Simulation summary

HSE06 hybrid DFT predicts that BaZnO2 [P4/mmm] has a calculated smallest direct gap of 0.72 eV.
r2SCAN meta-GGA predicts that CaHo2O4 [Fd-3m] has a density ρ of 6.62 g/cm³.
r2SCAN with spin-orbit coupling gives K2HfS3 [P63/mcm] a r2SCAN+SOC band gap of 1.42 eV.
r2SCAN meta-GGA predicts that beta-manganese monoboride has a density ρ of 6.56 g/cm³, an atomization energy per atom of 5.18 eV/atom and a D(EF) of 0.193 per eV per atom. Experimentally, it has a density of 6.32 g/cm³ (X-ray).
HSE06 hybrid DFT gives Li5NCl2 [R-3m] a calculated band gap of 3.12 eV.
DFT (PBE) gives Cr2Ta4O13 [C2/m] a volume per atom of 13.3 Å^3/atom.
r2SCAN meta-GGA predicts that ZnReCl6 [Fm-3m] has a calculated band gap of 0.51 eV.
HSE06 hybrid DFT predicts that Sr2(CN2)Br2 [C2/m] has a calculated band gap of 5.19 eV.
DFT (PBE) predicts that Tm3NbO7 [Amm2] (remark: 4f levels left out) has a calculated smallest direct gap of 2.81 eV.
r2SCAN+U+rVV10 predicts that CaCrTeO6 [C2] has a volume per atom of 12.4 Å^3/atom.
r2SCAN+rVV10 gives Hg4B6O11 [Cm] a density ρ of 6.73 g/cm³ and an atomization energy per atom of 5.36 eV/atom.
r2SCAN meta-GGA gives Lu13Ni6 [Im-3] a largest local moment of 0.47 μB, a magnetization of 0.05 T, an abs(P(EF)) of 47 % and an energy advantage of parallel spin alignment over the best alternative arrangement of 28 meV per magnetic atom.